First-principles data

## β-cristobalite SiO2 (I-42d)
PBEsol results
energy relative to the rutile phase: -63.05 meV per atom